[DFT-r2SCAN] a-InGaZnO4 (low density, 5.53 g/cc), In atom (bonded to 4 O; to 5 O without the defect; 3.69 Å from the defect) at interstitial H (charge +1; as a hydroxyl; nearest metals Zn at 2.4 Å, In at 2.6 Å, In at 2.7 Å, Ga at 2.9 Å and In at 3.4 Å) (remark: not checked against measurements; a learned potential made the glass; includes a lasting rearrangement of the glass; without the cell's charged background, about 0.2 eV higher per unit of positive charge; with the core hole its sign may differ): initial-state In 1s binding-energy shift (relative to its element's mean in the defect-free film) = 0.18 eV, initial-state In 1s binding-energy shift (relative to the same atom without the defect) = 0.10 eV
[r2SCAN+rVV10] pyridine adsorbed on bare monoclinic HfO2(-111), 0.76 intact molecules per nm²: adsorption energy (negative if bound) = -1.52 eV